Simulation summary

| Formula | System | Method | Remark | Mean polar displacement of Ca along a [Å] | Mean polar displacement of Ca along b [Å] | Mean polar displacement of Ca along c [Å] | Ionic polarization from formal charges [μC/cm²] |
|---|---|---|---|---|---|---|---|
| rocksalt CaO with 4 Ca replaced by Be in a supercell of 16 formula units | one SQS supercell relaxed to zero stress, P1 symmetry, pseudocubic a ≤ b ≤ c | DFT-PBEsol | not checked against measurements; includes local shifts around the defects | 0.015 | 0.057 | 0.035 | 15.3 |